Calculated properties

| Crystal | Space group | Case | Method | Heat of formation [eV per atom] |
|---|---|---|---|---|
| CaLa2O3(CO3) | P-62m | - | r2SCAN | -3.03 |
| SrLaV2O6 | Fm-3m | - | r2SCAN | -3.17 |
| In₉Se₈ | R3̄m | - | r2SCAN+rVV10 | -0.54 |
| BaHf(BO₃)₂ | R3̄ | - | HSE06 | -3.09 |
| Ni14Cu10Ag3 | P-3m1 | - | r2SCAN | 0.12 |
| CsRb₃InHf₂ZrSbO₁₂ | P1 | - | r2SCAN | -2.57 |
| TlGaTe₂ | I4/mcm | - | r2SCAN+rVV10 | -0.44 |
| Ru₈Os₈Si₁₆H | I4mm | no spin | r2SCAN | -0.42 |